First-principles data

Formula & Space group & Case & Method & Remark & Spectral width of the emission at T = 0 K (e⁻ capture, initial q = +2) [eV] \\
\hline
cubic Sc2O3 & Ia-3 & N on O's site, net spin 1 μB at charge +2 and 0 μB at charge +1 & r²SCAN & such values missed their lab check & 0.64 \\